{"formula": "HfO2(-111) (monoclinic, hydroxylated, 2.3 terminal OH nm⁻² + 2.3 bridging OH nm⁻²)", "case": "C atom (in C7H12NOZr; bonded to H, 2 C and Zr; one of 5 alike) of the adsorbed product of the step O-Zr(C5H5)(NMe2)2* + H2O → O-Zr(C5H5)(NMe2)(OH)* + HNMe2 (earlier: ZrCp(NMe2)3 binds at O-H and loses NMe2 as HNMe2), surface concentration Γ = 0.76 nm⁻²", "xc": "HSE06 ΔSCF on r2SCAN+rVV10 geometries", "remark": "its lab check passed, but had no case like this; the product may have lower forms", "core-level C 1s binding energy (from the vacuum level of the adsorbate-free surface, calibrated to one measured line) [eV]": 290.01}
{"formula": "(101) surface of α-cristobalite SiO2 bearing 2.4 trimethylsiloxy and 2.4 OH groups per square nanometer", "case": "C atom (in a molecule with no bond to the surface; bonded to 3 H and C; one of 6 alike) of intact adsorbed Mo(NtBu)2(NMe2)2, surface concentration Γ = 0.61 nm⁻²", "xc": "HSE06 ΔSCF on r2SCAN+rVV10 geometries", "remark": "its lab check passed, but had no case like this; one of several forms of this termination", "core-level C 1s binding energy (from the vacuum level of the adsorbate-free surface, calibrated to one measured line) [eV]": 289.32}